First-principles data

formula & case & method & remark & single-hop diffusion barrier, easiest hop [eV] & insertion energy at the transition state of the easiest hop, with respect to bulk Re [eV] \\
\hline
rhenium interstitial in amorphous Ti$_{42}$Si$_8$N$_{50}$ & relaxation started from the biggest holes in the network, averaged over sites & PBEsol on r²SCAN geometries & the same calculation in r2SCAN missed its lab check; a learned potential made the glass; the glass settled further at some sites; single hops understate the barrier to diffusion & 1.68 & 2.30 \\